Compound & Symmetry & Theory & Remark & Energy of mixing from NiMn and CoMn in the Pm-3m structure [meV/atom] \\
\hline
CoNiMn2 & P4/mmm & r²SCAN+rVV10 & doubtful: it includes the strain energy of another functional's geometry & -41.91 \\